First-principles data

Compound, Space group, Functional, Remark, Energy of formation [eV/atom]
CrMnNi6, No. 123, TPSS, doubtful: it includes the strain energy of another functional's geometry, -0.06
RbLiWO4, No. 173, DFT-r2SCAN, -, -2.40
NaSrHfNbO6, No. 216, SOGGA11, -, -2.60
ScIn2Al2Sb5, No. 160, DFT-r2SCAN, -, -0.30
Ag3VS3Te, No. 160, DFT-HSE06, -, -0.44
ordered Zr0.75Ti0.25Se0.5Te1.5, No. 10, PET-OMAD-S (machine-learned potential), doubtful: it includes the strain energy of another functional's geometry, -0.94
Hf3SSe3Te2, No. 8, DFT-HSE06, doubtful: it includes the strain energy of another functional's geometry, -1.38
Zr3S2Se4, No. 156, r²SCAN+D3(BJ), -, -1.67